At the r2SCAN level, interstitial N next to a vacancy of Al in Al2Ti in Cmmm (vacancy on the 4j Al site, with the a axis shorter than b) (remark: not checked against measurements) shows a formation energy relative to that of N's most stable site (extreme Al-rich limit, where a native defect costs no energy) of 1.69 eV, a formation energy relative to that of N's most stable site (extreme Ti-rich limit, where a native defect costs no energy) of 0.92 eV and a formation energy relative to that of N's most stable site (chemical potentials midway between their two extremes) of 1.31 eV.